DFT results

## Si-I, (Al_Si + Ni_i) complex, charge 0, spin 1/2, about Cs symmetry, nucleus: Si with 4 Si at 2.36 Å, 5.88 Å from the atom with the most spin, mean of 2 alike
DD-PBE0 on HSE06 geometries results
net spin on the atom (in its Voronoi cell): 0.019 electrons

## α-cristobalite SiO2(101) with 4.9 single Si-OH groups per nm², etch step (*CH2)(*O)2SiF + HF(g) + H2O(g) → (*O)2SiF2 + *CH3 + H2O(g) (HF breaking the Si-C back bond, with H2O as the proton's relay; CH2 in place of one of the site's O neighbours), simulation cell with a 1.63 nm² cross-section parallel to the surface
transition-state theory on r2SCAN+rVV10 results
remark: this method missed its lab check on barriers
log10 of the rate constant of crossing the barrier in s⁻¹ (from the adsorbed state, 25 °C): -22.8
log10 of the rate constant of crossing the barrier in s⁻¹ (from the adsorbed state, 250 °C): -8.1
log10 of the rate constant of crossing the barrier in s⁻¹ (from the adsorbed state, 600 °C): -0.2

## reduced-density amorphous InGaZnO4 (ρ = 5.53 g cm⁻³), Ga atom (bonded to 4 O; 3.78 Å from the defect) at an O vacancy (charge +2; the missing O was bonded to 1 In, 1 Ga and 2 Zn; nearest metals Ga at 2.4 Å, In at 2.5 Å, Zn at 2.5 Å, Zn at 2.8 Å and Ga at 3.2 Å)
LAK on r2SCAN geometries results
remark: such values missed their lab check; a learned potential made the glass
quadrupole coupling C_Q of ⁷¹Ga: 25.0 MHz

## isolated slab with 5 metal-atom layers built from bulk P21/c HfO2 in the (-111) orientation, O → 2 F substitution, 1 per 44 Å² on each side
r2SCAN+rVV10 results
remark: not checked against measurements; the k-mesh can miss a band edge
ionisation energy (mean of both faces): 7.45 eV
electron affinity (mean of both faces): 2.75 eV
calculated band gap (counting any surface states): 4.7 eV

## splitting of adsorbed O2 into 2 adsorbed oxygen atoms on the ruthenium (10-15) surface carrying 5.9 C2H5 species per square nanometer, 1.35 nm² of surface per periodic cell
RPBE//rev-vdW-DF2 results
remark: the layer rearranges into a lower form than its reference; the layer has a lower arrangement that the search missed; the layer rearranges into a higher form than its reference, and a lower one may exist; the search may have missed a lower arrangement of the layer
reverse activation barrier from the separately adsorbed products: 3.76 eV

## an extra K atom in amorphous La2Si2O7, charge +1, mean over cells
DFT (r2SCAN) results
remark: not checked against measurements; a learned potential made the glass
barrier to migrate 10 Å from its lowest site: 2.11 eV

## gaseous Ru(tBu-dad), name: (1,4-di-tert-butyl-1,4-diazabutadiene)ruthenium
ωB97M-V//ωB97X-D3(BJ) results
remark: not checked against measurements
anion vertical detachment energy: 0.50 eV

## pristine Mo(110) surface, reaction ZnEt* → Zn* + Et* (further dissociation; following ZnEt2 → ZnEt* + Et*; the grafted Zn is bonded to three Mo of the surface), cell cross-section 1.12 nm² parallel to the surface
r2SCAN+rVV10 results
remark: not checked against measurements
activation barrier: 0.25 eV
reverse barrier: 0.72 eV